## Mg2FeCo3 (R-3m), neutral Fe vacancy, 24-atom cell, from the pure elements
PBEsol results
ΔE_f: 1.30 eV